DFT results

compound & symmetry & system & theory & result \\
\hline
TiS & P$\bar{6}$m2, #187 & - & r²SCAN+rVV10 & calculated band-gap energy 0.00 eV \\
CoScTe & F$\bar{4}$3m, #216 & - & r²SCAN+rVV10 & K$_0$ 125 GPa \\
CeCoSb$_2$ & P4/nmm, #129 & - & r2SCAN & K$_0$ 50 GPa \\
SrBiSbO6 & P312 & neutral Bi vacancy & r2SCAN & M$_{tot}$(with vacancy) − M$_{tot}$(pristine) 1 μ_B \\
Cu$_2$CdSiTe$_2$S$_2$ & Fmm2, #42 & (001)-oriented surface & r2SCAN & surface energy per unit area 0.33 J/m² \\
MnCd$_{12}$As$_{23}$ & P1, #1 & - & r²SCAN+rVV10 & V/N 24.9 Å3/atom \\
SrGeSe$_2$ & P2$_1$/c, #14 & (100)-oriented surface & r²SCAN+rVV10 & ionization potential (semilocal DFT) 6.39 eV; semilocal electron affinity χ = E$_{vac}$ − E$_C$ 4.54 eV \\
Hf$_3$Pd$_4$As$_4$ & Immm, #71 & (121)-oriented surface & r2SCAN & vacuum work function 4.62 eV \\
Mg$_2$HgZn$_2$Se$_5$ & I$\bar{4}$m2, #119 & (001)-oriented surface & r2SCAN & surface energy per unit area 0.23 J/m² \\
TaWB & C2/m & no spin & r2SCAN & V/N 12.8 Å3/atom \\
InVO$_4$ & Cmcm, #63 & neutral vacant oxygen site & r2SCAN & M$_{tot}$(with vacancy) − M$_{tot}$(pristine) 0.00 μ_B \\
CdZnSi2P4 & I-4 & - & HSE06 & calculated band-gap energy 2.12 eV \\
Zr$_5$Bi & C2/m, #12 & - & r2SCAN & formation energy -0.11 eV/atom \\
BaGaAlS$_4$ & Fddd, #70 & - & r²SCAN+rVV10 & V/N 25.2 Å3/atom \\
MnRuP & Pnma, #62 & - & r2SCAN & surface energy of the most stable facet and termination 1.68 J/m² \\
Au5ZnGa & Cmcm & - & RPBE & RPBE-calculated oxygen adsorption energy ΔE_O* 1.561 eV; OOH adsorption energy using the revised PBE functional of Hammer, Hansen and Nørskov 3.54 eV; difference in adsorption energy (O minus OOH) calculated with the RPBE functional -1.98 eV \\